First-principles data

formula	system	theory	remark	¹⁷O isotropic hyperfine coupling constant [MHz]	anisotropic part b of the ¹⁷O hyperfine interaction (A∥ = a_iso + 2b) [MHz]	¹⁷O NQCC [MHz]	Voronoi spin population of the atom [electrons]
ferroelectric orthorhombic HfO2	Y–Ta complex (YHf–TaHf), charge +1, spin 1/2, about C1 symmetry, nucleus: O with 3 Hf at 2.05 to 2.28 Å, 2.38 Å from the atom with the most spin	PBEsol on HSE06 geometries	the electron may be partly the host's own	-20.6	-40.8	-3.84	0.263